DFT results

## monoclinic Au1 K2 O4 P1 [P21/m]
r²SCAN results
per-atom electron population of the occupied K(3p) states: 6.0
band center ε_3p − E_VBM of occupied K states: -13.27 eV
per-atom electron population of the occupied Au(5d) states: 9.5
band center ε_5d − E_VBM of occupied Au states: -3.46 eV
per-atom electron population of the occupied P(3p) states: 1.1
band center ε_3p − E_VBM of occupied P states: -6.40 eV